Simulation summary

amorphous InGaZnO4 (cooled at 270 K/ps), O atom (bonded to 2 Ga and 1 Zn; 3.89 Å from the defect) at an O vacancy holding two H (charge 0; as two H on metals; the missing O was bonded to 2 In, 1 Ga and 1 Zn; nearest metals Ga at 1.8 Å, In at 2.2 Å, In at 2.3 Å, Zn at 2.3 Å and In at 3.6 Å) | r2SCAN (remark: not checked against measurements; a learned potential made the glass; with the core hole its sign may differ) | initial-state O 1s binding-energy shift (relative to its element's mean in the defect-free film): 0.15 eV | initial-state O 1s binding-energy shift (relative to the same atom without the defect): -0.04 eV